Sr2V3O8 [C2/m] by r2SCAN+U => hole effective mass along the b axis 3.7 m_e, valence-band hole effective mass at an angle of 32° to c 14 m_e, hole effective mass at 32° from the normal to the bc plane 30 m_e